First-principles data

When interstitial Ga in zinc-blende GaP (space group F-43m) (net spin 1 μB at charge +2 and 0 μB at charge +1, in a metastable form at charge +1) is calculated with DD-r2SCAN, the mass-weighted displacement ΔQ between the charge states (+2/+1) is 0.82 amu^½ Å and the largest displacement of an atom between the charge states (+2/+1) is 0.04 Å. We ran HSE06 ΔSCF on an O atom (bonded to 3 Ga at 1.86 to 1.96 Å; 3.0 Å from the defect's centre; 3.1 Å into the β-Ga2O3 from the interface) at an O vacancy (charge 0; 3.1 Å into the β-Ga2O3 from the interface) in a stack of non-crystalline Al2O3 on the (-201) plane of beta-phase Ga2O3 (remark: atoms' shifts narrowly missed their lab check; one small model of the interface; the glass has partly ordered) and found that its core-level O 1s binding-energy shift (relative to the same atom without the defect) is -0.03 eV.